Computed values

Compound & Symmetry & Case & Method & Remark & Result & experiment \\
\hline
trigonal Tl$_{2}$As$_{2}$TiS$_{6}$ & P-3 & - & DFT (PBE) & - & energy of formation -0.54 eV per atom & - \\
trigonal ordered Mg$_{0.5}$Zn$_{0.5}$O(11-20) slab & P3m1 & d$_{slab}$ = 6.5 Å & HSE06@PBE & - & calculated band gap 4.00 eV & Mg0.5Zn0.5O (alloy): band gap 4.5 eV (film, metastable solid solution) \\
orthorhombic GeSnSiN$_{4}$ & I2$_{1}$2$_{1}$2$_{1}$ & - & SevenNet-l3i5 (machine-learned potential) & - & shear modulus (Hill average) 77.53 GPa; Young's modulus (Hill average) 202.9 GPa; highest zone-centre vibration of the computed cell 840.4 cm⁻¹; Poisson's ratio (Hill average) 0.308; Vickers hardness (empirical estimate) 11.71 GPa; longitudinal speed of sound in a polycrystal 7.226 km/s & - \\
monoclinic In$_{2}$Al$_{2}$S$_{5}$O(100) slab & C2 & d$_{slab}$ = 18.1 Å & DFT (PBE) & - & ionization potential 5.78 eV & - \\
A-type La$_{2}$O$_{3}$(0001) slab & - & d$_{slab}$ = 12.4 Å & DFT (PBE) & - & ionization potential 5.56 eV & - \\
monoclinic ordered Sc$_{0.75}$Al$_{0.25}$N(010) slab & C2/m & d$_{slab}$ = 4.6 Å & r²SCAN+D3(BJ) & - & electron affinity 3.03 eV & - \\
ScSbSeTe$_{2}$ & - & neutral Te vacancy defect (next to 3 Sc) in a sheet, 35-atom host supercell, chemical potentials taken from the elemental phases & optB88-vdW & doubtful: it includes the strain energy of another functional's geometry & defect formation energy 2.69 eV & - \\
orthorhombic ScV$_{2}$Ni$_{2}$N$_{5}$ & Cmmm & - & r2SCAN meta-GGA & doubtful: it includes the strain energy of another functional's geometry & energy of mixing from ScV4N5 and ScNi4N5 in the P4/mmm structure -76.53 meV/atom & - \\